{"formula": "Sc5Al3N8", "sg": "P-6m2", "case": "P-6m2 order with 25% unlike pairs", "xc": "DFT (PBEsol)", "E − E(P-6m2 order, 75% unlike pairs) [meV/atom]": -41.16}